Simulation summary

m-hafnium(IV) oxide, pair made of substitutional Zr on the Hf site and a H interstitial defect, net spin moment: 1 μB for charge 0, 0 μB for charge -1, metastable defect configuration for charge -1 by HISS (remark: one charge is never the lowest (negative U); a lower electronic state was found; such barriers missed their lab check, and real ones can be far lower) → electron capture barrier E_b (classical, CCD, initial charge state q = 0) 0.14 eV, Marcus electron-capture barrier, q = 0 0.14 eV
β-trisilicon tetranitride, substitutional Cd on the Si site, total spin moment of 1 μB in the -1 charge state and 0 μB in the -2 charge state by HSE06 hybrid DFT (remark: from an extrapolated curve; such barriers missed their lab check, and real ones can be far lower) → height of the crossing point above the initial-state minimum in the configuration coordinate diagram, hole capture at q = -2 0.24 eV
wurtzite GaN (P63mc), Mn on Ga's site, net spin 2 μB at charge +2 and 3 μB at charge +1 by HSE06 hybrid DFT (remark: from an extrapolated curve; such barriers missed their lab check, and real ones can be far lower) → electron capture barrier E_b (classical, CCD, initial charge state q = +2) 1.33 eV